Calculated properties

Within r2SCAN-D4//ωB97X-D3(BJ), the gas-phase ion-pair formation e⁻ + MgCp(NCO) → Mg(NCO)⁺ + Cp⁻ + e⁻ (remark: not checked against measurements) is found to have a thermochemical threshold E_th(0 K) of 9.60 eV.

Within ωB97M-V//ωB97X-D3(BJ), the ionizing electron collision that splits a free CuS molecule to give S + Cu⁺ + 2e (remark: not checked against measurements) is found to have a thermochemical threshold E_th(0 K) of 10.66 eV.

Within B2GP-PLYP-D3(BJ)//ωB97X-D3(BJ), the gas-phase dissociative ionization e⁻ + HfCl2(OiPr) → HfCl(OiPr)⁺ + Cl + 2 e⁻ (remark: not checked against measurements) is found to have a thermochemical threshold E_th(0 K) of 11.76 eV.

Within r2SCAN-D4//ωB97X-D3(BJ), the gas-phase ion-pair formation e⁻ + BMe2Cl → BMe2⁺ + Cl⁻ + e⁻ (remark: not checked against measurements) is found to have a thermochemical threshold E_th(0 K) of 7.76 eV.

the gas-phase dissociative ionization e⁻ + Hf(NH2)2(NMe2) → Hf(NH2)(NMe2)⁺ + NH2 + 2 e⁻ was studied in B2GP-PLYP-D3(BJ)//ωB97X-D3(BJ) (remark: not checked against measurements), where its thermochemical threshold E_th(0 K) equals 10.25 eV.

the gas-phase dissociative electron attachment e⁻ + Mo(NMe2)2 → Mo(NMe2)⁻ + NMe2 was studied in PBE0-D3(BJ)//ωB97X-D3(BJ) (remark: not checked against measurements), where its thermochemical threshold E_th(0 K) equals 2.68 eV.

Within r2SCAN-D4//ωB97X-D3(BJ), the polar dissociation of an isolated CoCl₂(OH) molecule to CoCl(OH)⁺ and Cl⁻ by electron impact (remark: not checked against measurements) is found to have a thermochemical threshold E_th(0 K) of 8.55 eV.

Within ωB97M-V//ωB97X-D3(BJ), dissociative electron attachment to gas-phase InCl₂(PH₃) producing InCl₂⁻ and PH₃ (remark: not checked against measurements) is found to have a thermochemical threshold E_th(0 K) of -2.88 eV.

the gas-phase dissociative electron attachment e⁻ + HiPr-fmd → (CH3)2CHNHCHNC(CH3)2 + H⁻ (parent molecule: N,N'-diisopropylformamidine) was studied in B2GP-PLYP-D3(BJ)//ωB97X-D3(BJ) (remark: not checked against measurements), where its thermochemical threshold E_th(0 K) equals 3.09 eV.

Within PBE0-D3(BJ)//ωB97X-D3(BJ), the gas-phase dissociative electron attachment e⁻ + Mo(NtBu)2(OH)2 → Mo(NtBu)(OH)2 + NtBu⁻ (remark: not checked against measurements; a ground state's spin is unsure) is found to have a thermochemical threshold E_th(0 K) of 4.42 eV.

the gas-phase reaction e + Sb(SiH₃)₂ → SiH₃⁺ + Sb(SiH₃) + 2e was studied in CCSD(T)//ωB97X-D3(BJ) (remark: not checked against measurements), where its thermochemical threshold E_th(0 K) equals 10.37 eV.

Within B2GP-PLYP-D3(BJ)//ωB97X-D3(BJ), the gas-phase ion-pair formation e⁻ + Ta(NtBu)(NEt2)3 → Ta(NtBu)(NEt2)2⁻ + NEt2⁺ (rearranged) + e⁻ (remark: not checked against measurements) is found to have a thermochemical threshold E_th(0 K) of 8.72 eV.

the gas-phase dissociative electron attachment e⁻ + SiCpF → SiF⁻ + Cp was studied in ωB97M-V//ωB97X-D3(BJ) (remark: not checked against measurements), where its thermochemical threshold E_th(0 K) equals 2.61 eV.

the gas-phase dissociative electron attachment e⁻ + GaMe(OH2) → Ga(OH2)⁻ (as loosely held pieces) + CH3 was studied in CCSD(T)//ωB97X-D3(BJ) (remark: not checked against measurements), where its thermochemical threshold E_th(0 K) equals 2.24 eV.

the gas-phase dissociative ionization e⁻ + Ta(NEt)I3 → TaI3⁺ + NEt + 2 e⁻ was studied in ωB97M-V//ωB97X-D3(BJ) (remark: not checked against measurements), where its thermochemical threshold E_th(0 K) equals 13.31 eV.

the gas-phase dissociative ionization e⁻ + pyrrolidine → NC4H8 + H⁺ + 2 e⁻ was studied in B2GP-PLYP-D3(BJ)//ωB97X-D3(BJ) (remark: this method's mean absolute error is over its lab check's limit), where its thermochemical threshold E_th(0 K) equals 17.34 eV.

the electron-induced dipolar dissociation of gaseous AsH₂(SiH₃) into H⁻ and rearranged AsH(SiH₃)⁺ was studied in PBE0-D3(BJ)//ωB97X-D3(BJ) (remark: not checked against measurements), where its thermochemical threshold E_th(0 K) equals 10.49 eV.

the gas-phase dissociative electron attachment e⁻ + AlH2(NEtMe2) → AlH(NEtMe2) + H⁻ was studied in ωB97M-V//ωB97X-D3(BJ) (remark: not checked against measurements), where its thermochemical threshold E_th(0 K) equals 1.59 eV.

the gas-phase DEA reaction e⁻ + (CH₂SiH₃)₂ → CH₂SiH₃⁻ + CH₂SiH₃ (parent molecule: 1,4-disilabutane) was studied in B2GP-PLYP-D3(BJ)//ωB97X-D3(BJ) (remark: not checked against measurements), where its thermochemical threshold E_th(0 K) equals 2.54 eV.

the gas-phase dissociative ionization e⁻ + MoO2Cl(NEtMe) → MoOCl(NEtMe) + O⁺ + 2 e⁻ was studied in B2GP-PLYP-D3(BJ)//ωB97X-D3(BJ) (remark: not checked against measurements; a ground state's spin is unsure), where its thermochemical threshold E_th(0 K) equals 20.52 eV.

the gas-phase dissociative electron attachment e⁻ + Al(MeCp)Me2 → AlMe2⁻ + MeCp was studied in PBE0-D3(BJ)//ωB97X-D3(BJ) (remark: not checked against measurements), where its thermochemical threshold E_th(0 K) equals 2.48 eV.

the dissociative (e,2e) reaction of gas-phase MoCl(OH) leading to neutral Mo(OH) and the Cl⁺ ion was studied in CCSD(T)//ωB97X-D3(BJ) (remark: not checked against measurements), where its thermochemical threshold E_th(0 K) equals 17.13 eV.

Within PBE0-D3(BJ)//ωB97X-D3(BJ), the gas-phase ion-pair formation e⁻ + Hdmpd → CH3CCHC(CH2)CH3⁺ (rearranged) + CH3⁻ + e⁻ (parent molecule: 2,4-dimethyl-1,3-pentadiene) (remark: not checked against measurements) is found to have a thermochemical threshold E_th(0 K) of 9.87 eV.

the gas-phase ion-pair formation e⁻ + Zn(OtBu) → Zn⁺ + OtBu⁻ + e⁻ was studied in ωB97M-V//ωB97X-D3(BJ) (remark: not checked against measurements), where its thermochemical threshold E_th(0 K) equals 8.87 eV.